We ran PBEsol on Br$_{2}$CaClK [Cmcm] and found that its transverse speed of sound in a polycrystal is 1.904 km/s and its elastic Debye temperature is 204.1 K.
When Ag$_{2}$CoCu$_{3}$Sn$_{2}$ [Pm] (P = 2 GPa) is calculated with MS1, the density of states within about 0.2 eV of the Fermi level is 0.465 states/eV per atom.